Calculated properties

Formula	Symmetry	Theory	Result
ordered MgHf0.5Zr4.5	P4/mmm	r²SCAN	5d-projected electron count per Hf site in the occupied bands 3.0; DOS-weighted average of E − E_F over occupied Hf 5d states -1.50 eV; 4d-projected electron count per Zr site in the occupied bands 3.2; DOS-weighted average of E − E_F over occupied Zr 4d states -1.30 eV
PaLuSr2O6	P21/c	r²SCAN	5f-projected electron count per Pa site in the occupied bands 1.5; centroid of the occupied Pa 5f PDOS (E_VBM = 0) -1.59 eV; 2p-projected electron count per O site in the occupied bands 4.9; centroid of the occupied O 2p PDOS (E_VBM = 0) -1.79 eV
Y5PtSe4	I4/mmm	r²SCAN	4d-projected electron count per Y site in the occupied bands 2.1; 5d-projected electron count per Pt site in the occupied bands 9.0; DOS-weighted average of E − E_F over occupied Pt 5d states -3.49 eV; 4p-projected electron count per Se site in the occupied bands 4.6; DOS-weighted average of E − E_F over occupied Se 4p states -4.98 eV
La2MgCo5B2	P4/mbm	r²SCAN	2p-projected electron count per B site in the occupied bands 2.6; DOS-weighted average of E − E_F over occupied B 2p states -3.51 eV
Mn2Ca2C2N	C2/m	r²SCAN	3d-projected electron count per Mn site in the occupied bands 5.6; DOS-weighted average of E − E_F over occupied Mn 3d states -3.06 eV; 2p-projected electron count per C site in the occupied bands 3.6; DOS-weighted average of E − E_F over occupied C 2p states -3.71 eV; 2p-projected electron count per N site in the occupied bands 4.5; DOS-weighted average of E − E_F over occupied N 2p states -4.41 eV
Sn3GaBa	I4mm	r²SCAN	5p-projected electron count per Ba site in the occupied bands 6.0; DOS-weighted average of E − E_F over occupied Ba 5p states -14.46 eV; 4s-projected electron count per Ga site in the occupied bands 1.2; DOS-weighted average of E − E_F over occupied Ga 4s states -6.63 eV; 4p-projected electron count per Ga site in the occupied bands 2.3; DOS-weighted average of E − E_F over occupied Ga 4p states -3.66 eV
CsRbK2OI2	I4mm	r²SCAN+rVV10	2p-projected electron count per O site in the occupied bands 5.4; centroid of the occupied O 2p PDOS (E_VBM = 0) -0.28 eV; 5p-projected electron count per I site in the occupied bands 5.7; centroid of the occupied I 5p PDOS (E_VBM = 0) -3.30 eV
ordered Zn2Ga0.5Al0.5	F-43m	r²SCAN	3p-projected electron count per Al site in the occupied bands 2.7; DOS-weighted average of E − E_F over occupied Al 3p states -4.22 eV
GaCuHf2	Amm2	r²SCAN	5d-projected electron count per Hf site in the occupied bands 3.0; DOS-weighted average of E − E_F over occupied Hf 5d states -1.87 eV; 3d-projected electron count per Cu site in the occupied bands 9.6; DOS-weighted average of E − E_F over occupied Cu 3d states -3.58 eV; 4s-projected electron count per Ga site in the occupied bands 1.1; DOS-weighted average of E − E_F over occupied Ga 4s states -6.97 eV
C10H8N2O4	C2/c	r²SCAN+rVV10	2p-projected electron count per C site in the occupied bands 2.7; centroid of the occupied C 2p PDOS (E_VBM = 0) -4.72 eV; 1s-projected electron count per H site in the occupied bands 0.7; centroid of the occupied H 1s PDOS (E_VBM = 0) -5.25 eV; 2p-projected electron count per O site in the occupied bands 4.5; centroid of the occupied O 2p PDOS (E_VBM = 0) -3.10 eV
CrTa5	C2/m	r²SCAN	5d-projected electron count per Ta site in the occupied bands 4.0; DOS-weighted average of E − E_F over occupied Ta 5d states -1.88 eV; 3d-projected electron count per Cr site in the occupied bands 5.2; DOS-weighted average of E − E_F over occupied Cr 3d states -1.36 eV
Sn3AuNb12	Pmmm	r²SCAN	5p-projected electron count per Sn site in the occupied bands 2.8; DOS-weighted average of E − E_F over occupied Sn 5p states -3.31 eV
Ti4AsPN2	P-6m2	r²SCAN	3p-projected electron count per P site in the occupied bands 3.8; DOS-weighted average of E − E_F over occupied P 3p states -3.66 eV; 2p-projected electron count per N site in the occupied bands 4.2; DOS-weighted average of E − E_F over occupied N 2p states -5.34 eV
Cu2Pt2Ni	C2/m	r²SCAN	3d-projected electron count per Ni site in the occupied bands 8.8; DOS-weighted average of E − E_F over occupied Ni 3d states -1.91 eV; 5d-projected electron count per Pt site in the occupied bands 9.1; DOS-weighted average of E − E_F over occupied Pt 5d states -3.44 eV; 3d-projected electron count per Cu site in the occupied bands 9.7; DOS-weighted average of E − E_F over occupied Cu 3d states -2.61 eV
Ir19Y5Si12	P-62m	r²SCAN	4d-projected electron count per Y site in the occupied bands 2.1; DOS-weighted average of E − E_F over occupied Y 4d states -3.22 eV; 5d-projected electron count per Ir site in the occupied bands 8.1; DOS-weighted average of E − E_F over occupied Ir 5d states -3.48 eV; 3p-projected electron count per Si site in the occupied bands 2.8; DOS-weighted average of E − E_F over occupied Si 3p states -4.76 eV
Ni4TiHf2Ge4	Immm	r²SCAN	4s-projected electron count per Ge site in the occupied bands 1.4; DOS-weighted average of E − E_F over occupied Ge 4s states -9.77 eV; 4p-projected electron count per Ge site in the occupied bands 3.2; DOS-weighted average of E − E_F over occupied Ge 4p states -3.98 eV
SnAg6	R-3m	r²SCAN	4d-projected electron count per Ag site in the occupied bands 9.9; DOS-weighted average of E − E_F over occupied Ag 4d states -4.88 eV; 5s-projected electron count per Sn site in the occupied bands 1.7; DOS-weighted average of E − E_F over occupied Sn 5s states -7.55 eV; 5p-projected electron count per Sn site in the occupied bands 3.3; DOS-weighted average of E − E_F over occupied Sn 5p states -3.27 eV
CaTlRbBr4	I4mm	r²SCAN+rVV10	4p-projected electron count per Rb site in the occupied bands 6.0; centroid of the occupied Rb 4p PDOS (E_VBM = 0) -9.22 eV; 6s-projected electron count per Tl site in the occupied bands 2.0; centroid of the occupied Tl 6s PDOS (E_VBM = 0) -3.35 eV; 6p-projected electron count per Tl site in the occupied bands 0.7; 4p-projected electron count per Br site in the occupied bands 5.7
C14H10N2O2	P-1	r²SCAN+rVV10	2p-projected electron count per C site in the occupied bands 2.7; centroid of the occupied C 2p PDOS (E_VBM = 0) -4.64 eV; 1s-projected electron count per H site in the occupied bands 0.7; centroid of the occupied H 1s PDOS (E_VBM = 0) -5.52 eV; 2p-projected electron count per O site in the occupied bands 4.4; centroid of the occupied O 2p PDOS (E_VBM = 0) -3.90 eV
Co2TaY	P4/mmm	r²SCAN	4d-projected electron count per Y site in the occupied bands 2.4; DOS-weighted average of E − E_F over occupied Y 4d states -2.11 eV; 5d-projected electron count per Ta site in the occupied bands 4.1; DOS-weighted average of E − E_F over occupied Ta 5d states -2.94 eV; 3d-projected electron count per Co site in the occupied bands 7.7; DOS-weighted average of E − E_F over occupied Co 3d states -2.57 eV
IrMg2H5	I4mm	r²SCAN	5d-projected electron count per Ir site in the occupied bands 8.3; centroid of the occupied Ir 5d PDOS (E_VBM = 0) -4.46 eV; 1s-projected electron count per H site in the occupied bands 1.3; centroid of the occupied H 1s PDOS (E_VBM = 0) -6.28 eV
Ga2Ni6Nd3	Im-3m	r²SCAN	5d-projected electron count per Nd site in the occupied bands 2.5; DOS-weighted average of E − E_F over occupied Nd 5d states -2.43 eV; 3d-projected electron count per Ni site in the occupied bands 8.9; DOS-weighted average of E − E_F over occupied Ni 3d states -1.96 eV; 4s-projected electron count per Ga site in the occupied bands 1.2; DOS-weighted average of E − E_F over occupied Ga 4s states -7.22 eV
Al2SnO(BO3)2	R32	r²SCAN	2p-projected electron count per B site in the occupied bands 1.0; centroid of the occupied B 2p PDOS (E_VBM = 0) -5.53 eV; 2p-projected electron count per O site in the occupied bands 5.1; centroid of the occupied O 2p PDOS (E_VBM = 0) -3.58 eV
AmFr2B2O7	C2/c	r²SCAN	6d-projected electron count per Am site in the occupied bands 1.6; centroid of the occupied Am 6d PDOS (E_VBM = 0) -4.20 eV; 5f-projected electron count per Am site in the occupied bands 5.8; centroid of the occupied Am 5f PDOS (E_VBM = 0) -2.01 eV; 2p-projected electron count per B site in the occupied bands 1.1; centroid of the occupied B 2p PDOS (E_VBM = 0) -4.50 eV
Ag2MgGaF7	Imma	r²SCAN	2p-projected electron count per F site in the occupied bands 5.7; centroid of the occupied F 2p PDOS (E_VBM = 0) -4.06 eV
BiK2Cs4As	P-6m2	r²SCAN+rVV10	6p-projected electron count per Bi site in the occupied bands 4.7; centroid of the occupied Bi 6p PDOS (E_VBM = 0) -0.42 eV; 4s-projected electron count per As site in the occupied bands 1.8; centroid of the occupied As 4s PDOS (E_VBM = 0) -8.36 eV; 4p-projected electron count per As site in the occupied bands 4.7; centroid of the occupied As 4p PDOS (E_VBM = 0) -0.35 eV
Ca2CoWO6	C2/m	r²SCAN+U	3d-projected electron count per Co site in the occupied bands 7.2; centroid of the occupied Co 3d PDOS (E_VBM = 0) -2.59 eV; 5d-projected electron count per W site in the occupied bands 3.0; centroid of the occupied W 5d PDOS (E_VBM = 0) -5.17 eV; 2p-projected electron count per O site in the occupied bands 5.1; centroid of the occupied O 2p PDOS (E_VBM = 0) -3.19 eV
BaSr3Pd	Pm-3m	r²SCAN	5p-projected electron count per Ba site in the occupied bands 6.0; DOS-weighted average of E − E_F over occupied Ba 5p states -14.93 eV; 4d-projected electron count per Pd site in the occupied bands 9.8; DOS-weighted average of E − E_F over occupied Pd 4d states -2.81 eV
C15H10F6S2	P-1	r²SCAN+rVV10	2p-projected electron count per C site in the occupied bands 2.6; centroid of the occupied C 2p PDOS (E_VBM = 0) -5.12 eV; 1s-projected electron count per H site in the occupied bands 0.6; centroid of the occupied H 1s PDOS (E_VBM = 0) -5.36 eV; 3p-projected electron count per S site in the occupied bands 3.7; centroid of the occupied S 3p PDOS (E_VBM = 0) -3.27 eV
BiAs	Fm-3m	r²SCAN+rVV10	6s-projected electron count per Bi site in the occupied bands 1.9; DOS-weighted average of E − E_F over occupied Bi 6s states -10.94 eV; 6p-projected electron count per Bi site in the occupied bands 2.6; DOS-weighted average of E − E_F over occupied Bi 6p states -3.77 eV; 4s-projected electron count per As site in the occupied bands 1.8; DOS-weighted average of E − E_F over occupied As 4s states -10.60 eV
InClF2	P42/mnm	r²SCAN	5s-projected electron count per In site in the occupied bands 0.6; centroid of the occupied In 5s PDOS (E_VBM = 0) -5.28 eV; 5p-projected electron count per In site in the occupied bands 0.6; centroid of the occupied In 5p PDOS (E_VBM = 0) -3.28 eV; 3p-projected electron count per Cl site in the occupied bands 5.3; centroid of the occupied Cl 3p PDOS (E_VBM = 0) -1.30 eV
RbNpTiO5	C2/c	r²SCAN+U	4p-projected electron count per Rb site in the occupied bands 6.0; centroid of the occupied Rb 4p PDOS (E_VBM = 0) -9.25 eV; 6d-projected electron count per Np site in the occupied bands 1.5; centroid of the occupied Np 6d PDOS (E_VBM = 0) -3.82 eV; 5f-projected electron count per Np site in the occupied bands 3.6; centroid of the occupied Np 5f PDOS (E_VBM = 0) -1.70 eV